crystal	space group	system	method	remark	result	experiment
rhombohedral BiFeO3	R3c	-	PBEsol	without LO-TO splitting	highest phonon wavenumber at q = 0 (without LO–TO splitting) 563 cm^-1	highest zone-centre phonon = 598.84 cm⁻¹ (R3c, E mode, highest Raman-active mode)
TiGeO<sub>4</sub>	Cmmm	under uniaxial strain of +1.5% in the [001] direction	r2SCAN	-	V/N 10.0 Å³ per atom	-